vdW-DF-C09 predicts that W$_{3}$IrO$_{8}$ (No. 71) (remark: doubtful: it includes the strain energy of another functional's geometry) has an energy of mixing from IrO2 and WO2 in the P42/mnm structure of 24.73 meV/atom.